Calculated properties

Formula; Symmetry; Case; Theory; Density of states within about 0.2 eV of the Fermi level [states/eV per atom]
Mo2Co3Al; Cmmm; at 4 GPa; vdW-DF-cx; 0.785